First-principles data

bare (0001) face of ruthenium, reaction HfCl4 → HfCl3* + Cl* at a full inhibitor layer of 1,3-diisopropylimidazol-2-ylidene (bound by IiPr → C9H15N2* + ½ H2; 1.9 per nm²), less one molecule per cell,, supercell area of 1.57 nm² by r2SCAN+rVV10 -> Hf–Cl distance of the forming or breaking bond in the activated complex 3.73 angstrom, Hf–Ru distance of the forming or breaking bond in the activated complex 3.32 angstrom, Cl–Ru distance of the forming or breaking bond in the activated complex 2.87 angstrom
bare (110) face of copper, reaction HfCl4 → HfCl3* + Cl* at a full inhibitor layer of butanethiol (bound by BuSH → C4H9S* + ½ H2; 5.6 per nm²), less one molecule per cell,, supercell area of 1.08 nm² by r2SCAN+rVV10 (remark: the inhibitors move aside, over an unknown barrier) -> Hf–Cl distance of the forming or breaking bond in the activated complex 3.07 angstrom, Hf–Cu distance of the forming or breaking bond in the activated complex 2.90 angstrom, Cl–Cu distance of the forming or breaking bond in the activated complex 2.79 angstrom
bare Ir(111), reaction HfCl4 → HfCl3* + Cl* at a full inhibitor layer of aniline (bound by aniline → aniline*; 1.3 per nm²), 1.59 nm² cell by r2SCAN+rVV10 -> Hf–Cl distance of the forming or breaking bond in the activated complex 3.54 angstrom, Cl–Ir distance of the forming or breaking bond in the activated complex 2.39 angstrom